| Formula | Space group | Theory | Result |
|---|---|---|---|
| KNa4Cl5 (potassium sodium chloride) | Immm | LDA | formation energy -1.98 eV per atom |
| Co-Au-Pd compound CoAu2Pd | P4/mmm | WC | orbital moment of the most magnetic element 0.063 μB |